Simulation summary

low-density amorphous InGaZnO4 (4.75 g/cm³), O atom (bonded to 2 In, 1 Ga and 1 Zn; 2.51 Å from the defect) at interstitial H (charge -1; as H on metal; nearest metals In at 1.9 Å, In at 2.1 Å, In at 2.8 Å, In at 2.8 Å and Zn at 2.9 Å) | DFT-r2SCAN (remark: such values missed their lab check; a learned potential made the glass; the structure isn't a minimum in HSE06; usually not the lowest form at this charge) | ¹⁷O NMR quadrupolar coupling parameter C_Q 2.90 MHz | η_Q 0.76